DFT results

Q: What does r²SCAN+rVV10 give for Al-doped t-ZrO2 (P42/nmc, 12.5% cation substitution, 3.12% of O sites vacant for charge compensation, dopants filling successive cation planes normal to the polar-phase c axis) (Zr28Al4O62 supercell, zero stress) (remark: the cell is held, and may deform if free)?
A: The Z*(Al), mean is 3.15 e, the Z*(Zr), mean is 5.32 e and the Z*(O), mean is -2.60 e.

Task: estimate the RPBE//rev-vdW-DF2 result for H transfer to the surface, AlH2(N(CH3)3)* → AlH(N(CH3)3)* + H*, on Al-terminated Ni2Al3(10-11).
Answer: activation energy from the adsorbed reactant 0.32 eV